Calculated properties

Mn (Fm-3m)
functional: SevenNet-0 (machine-learned potential)
shear modulus (Hill average): 44.70 GPa
Young's modulus (Hill average): 126.7 GPa
elastic constant C11: 277.3 GPa
elastic constant C12: 241.3 GPa
elastic constant C44: 80.88 GPa
Poisson's ratio (Hill average): 0.417
experiment: Mn (A12, I-43m): Young's modulus = 196.13 GPa, Poisson's ratio = 0.236; Mn (I-43m): shear modulus = 76.5 GPa